Calculations on a substitutional La impurity at the Zr site neighboring a substitutional Nb impurity at the Zr site in monoclinic ZrO2 (charge +1, spin 1/2, about C1 symmetry, nucleus: Zr with 7 O at 2.03 to 2.32 Å, 2.23 Å from the atom with the most spin) with HSE06 hybrid DFT (remark: a lower, rearranged state exists; the isotropic part is numerically unsure by about 3 MHz; the isotropic part lacks core polarization) yield a smallest-magnitude principal value of the ⁹¹Zr hyperfine tensor of -1.44 MHz, a zirconium-91 principal hyperfine coupling (intermediate in magnitude) of -1.49 MHz and a largest-magnitude principal value of the ⁹¹Zr hyperfine tensor of -11.4 MHz.

With HSE06 hybrid DFT, we obtain for a substitutional Ga impurity at the Hf site neighboring a substitutional La impurity at the Hf site in ordered Hf0.5Zr0.5O2 (space group #7) (polar orthorhombic phase, Hf and Zr in alternate (001) planes, charge -1, spin 1/2, about C1 symmetry, nucleus: Zr with 7 O at 2.05 to 2.24 Å, 2.24 Å from the atom with the most spin) (remark: this charge is never the stable one; the isotropic part is numerically unsure by about 3 MHz; the isotropic part lacks core polarization) a smallest-magnitude principal value of the ⁹¹Zr hyperfine tensor of 13.0 MHz, a zirconium-91 principal hyperfine coupling (intermediate in magnitude) of 13.7 MHz and a largest-magnitude principal value of the ⁹¹Zr hyperfine tensor of 15.0 MHz.